{"formula": "zinc-blende ZnS", "sg": "F-43m", "measured": "electron mass 0.34 m_e (cubic)", "xc": "DFT (LDA)", "electron effective mass m* [m_e]": 0.17}
{"formula": "ScAl2N3", "sg": "I-4m2", "case": "using the GaAl2N3 cell parameters", "xc": "DFT-PBEsol", "electron effective mass m* [m_e]": 0.45}
{"formula": "SnSiO4", "sg": "I-4", "xc": "LAK", "electron effective mass m* [m_e]": 0.54}
{"formula": "Al3PAs2", "sg": "P3m1", "xc": "WC", "electron effective mass m* [m_e]": 0.31}
{"formula": "hawleyite (CdS)", "measured": "CdS (hexagonal, P63mc): electron mass 0.21 m_e", "xc": "DFT-PBEsol", "electron effective mass m* [m_e]": 0.11}
{"formula": "B4 ZnO", "case": "+2.4% (0001) biaxial strain", "measured": "unstrained ZnO (P63mc): electron mass 0.29 m_e (single crystal, polaron mass, nearly isotropic, cyclotron resonance)", "xc": "WC", "electron effective mass m* [m_e]": 0.13}
{"formula": "zinc-blende GaAs", "case": "-1.5% (111) biaxial strain", "measured": "unstrained GaAs (zincblende, F-43m): electron mass 0.068 m_e", "xc": "WC", "electron effective mass m* [m_e]": 0.03}
{"formula": "TiSi2C3", "sg": "P3m1", "xc": "DFT (LDA)", "remark": "doubtful", "electron effective mass m* [m_e]": 0.94}
{"formula": "cubic BAs", "sg": "F-43m", "xc": "PBE+D3", "electron effective mass m* [m_e]": 0.30}
{"formula": "ScGaN2", "sg": "P3m1", "xc": "r²SCAN+SOC", "electron effective mass m* [m_e]": 0.23}
{"formula": "CaZnSe2", "sg": "P3m1", "xc": "WC", "electron effective mass m* [m_e]": 0.14}
{"formula": "zinc-blende AlP", "sg": "F-43m", "case": "-1% (001) biaxial strain", "xc": "DFT-PBEsol", "electron effective mass m* [m_e]": 0.32}